| Crystal | Case | Theory | Remark | Bond length averaged over the stretching bonds [Å] |
|---|---|---|---|---|
| bare AlN(101̄0) | band of the antisymmetric N-C stretch of CH3 bonded to N (mixed with the rock of CH3 bonded to N; the 2nd highest in wavenumber of 3 such; one mode per cell) at the reacting site after the step Hf(NMe2)4 → Hf(NMe2)3* + NMe2*, 0.9 nm² cell | HSE06-D3(BJ) | the product may have lower forms | 1.458 |
| bare (0001) surface of α-Al₂O₃ | band of the C-H stretch of CH3 bonded to Si (the lower in wavenumber of 2 such; one mode per cell) at the reacting site after the step SiMe3Cl → SiMe3* + Cl*, 1.4 nm² cell | DFT-PBEsol | other bonds also changed, which the equation doesn't show; the product may have lower forms | 1.123 |